Simulation summary

Within r2SCAN+rVV10, Imm2 Cu2GeTe3(010) on R32 Ga7Te10(01-12) (remark: this method failed a lab check: work of separation) is found to have a work of separation per unit area of 0.538 J m-2. P4/mmm MnPt(101) on P63/mmc Mg(0001) was studied in r2SCAN+rVV10, where its work of separation per unit area equals 2.41 J m-2, its minimum interfacial distance equals 2.57 Å and its ΔΦ (MnPt relative to Mg) equals 1.18 eV.